Calculated properties

Crystal & Space group & Theory & Volume [Å³/atom] \\
\hline
InGa$_{3}$Al$_{2}$Sb$_{6}$ & No. 156 & TPSS & 31 \\
Ta$_{3}$WC$_{4}$ & No. 166 & PET-OMAD-S (machine-learned potential) & 11 \\